crystal  space group  system  functional  remark  result
Re  P6₃/mmc, hexagonal  -  PBE  -  N(E) within ~0.2 eV of EF 0.732 states/eV per atom; average electron speed at the Fermi level 5.252 10⁵ m/s
Ta₂VSi₆(001)  C222, orthorhombic  film 19.4 angstroms in thickness  PBEsol  -  N(E) within ~0.2 eV of EF 0.604 states/eV per atom
ZnIn₂(101)  I4/mcm, tetragonal  film 10.5 angstroms in thickness  PBE  -  N(E) within ~0.2 eV of EF 0.446 states/eV per atom
Ni₂Al₅(11-20)  R-3m, rhombohedral  film 7.1 angstroms in thickness  PBE  -  N(E) within ~0.2 eV of EF 0.539 states/eV per atom
hcp Pb(0001)  -  film 14.9 angstroms in thickness  SCAN  -  N(E) within ~0.2 eV of EF 0.677 states/eV per atom
CdCuSe₂(11-20)  R3m, rhombohedral  film 4.0 angstroms in thickness  PBE  -  N(E) within ~0.2 eV of EF 0.825 states/eV per atom
HfAl  -  (11-20)-oriented film, thickness ≈ 8 Å  PBEsol  doubtful  N(E) within ~0.2 eV of EF 0.625 states/eV per atom
half-Heusler LuPtBi(110)  -  film 7.1 angstroms in thickness  optB88-vdW  -  N(E) within ~0.2 eV of EF 0.329 states/eV per atom
In2SbBi  P4mm  sheet, 1 layer  PBEsol+D3  doubtful  N(E) within ~0.2 eV of EF 0.346 states/eV per atom
MoReS4  C2/m  sheet, 2 layers  PBE+D3(BJ)  -  N(E) within ~0.2 eV of EF 0.462 states/eV per atom
Ni₂AsI  P-6m2, hexagonal  -  LDA  -  N(E) within ~0.2 eV of EF 0.583 states/eV per atom; average electron speed at the Fermi level 4.195 10⁵ m/s; VRH shear modulus G 22.22 GPa; Young's modulus (Voigt–Reuss–Hill average) 62.33 GPa; C11 161.3 GPa; C12 107.8 GPa
LaAlGe  I4₁md, tetragonal  -  LDA  doubtful  N(E) within ~0.2 eV of EF 0.195 states/eV per atom